First-principles data

## MgZn2SeTe2 in P3m1
DFT-PBEsol results
electron effective mass: 0.10 mₑ

## ZnSiN₂ (zinc silicon nitride) in R-3m, No. 166
DFT (LDA) results
K_0: 265 GPa

## Be₂Cd₂S₃Se in P3m1, No. 156
DFT-PBEsol results
remark: doubtful
static dielectric constant ε_0: 10

## Pt3Cd in Cmmm, on the lattice of Pt3In
DFT (LDA) results
density of states within about 0.2 eV of the Fermi energy: 0.794 states/eV per atom
mean Fermi velocity ⟨v_F⟩: 4.299 10⁵ m/s

## LiTlO2 in P3m1
WC results
hole effective mass m_h* harmonically averaged over directions: 1.062 mₑ

## Sn₂Ge₃SiN₈ in R3m, No. 160
DFT-PBEsol results
static dielectric constant ε_0: 19

## Rb₃ClBr₂ in P-3m1, No. 164
DD-r2SCANH results
computed direct band gap: 7.667 eV

## GaTeI in P-1, No. 2
rVV10 results
ω_max(Γ) of the simulation cell: 232.2 cm⁻¹

## MgCu₂Al in C2/m, No. 12
PET-OMAD-S (machine-learned potential) results
ω_max(Γ) of the simulation cell: 317.8 cm⁻¹

## MgCu2GeTeSe3 in Cm
DFT-HSE06 results
volume: 24 Å³/atom

## ScPdNi₄ in F-43m, No. 216, -3% [110] uniaxial strain
DFT-HSE06 results
volume: 12 Å³/atom

## Hf₂NiAu in P4mm, No. 99
r2SCAN-L results
remark: doubtful: it includes the strain energy of another functional's geometry
E_form: -0.4 eV atom⁻¹

## Li₃CaRu₂Ga₆ in R3m, No. 160
DFT-PBEsol results
E_form: -0.3 eV atom⁻¹

## Ba₂YAuO₆ in Fm-3m, No. 225
MACE-MPA-0 (machine-learned potential) results
volume: 15 Å³/atom

## VRuCuAu in Pmmm
DFT (LDA) results
remark: doubtful: it includes the strain energy of another functional's geometry
E_form: 0.1 eV atom⁻¹

## Hf₃TiC₄ in Cmmm, No. 65
DFT-HSE06 results
volume: 12 Å³/atom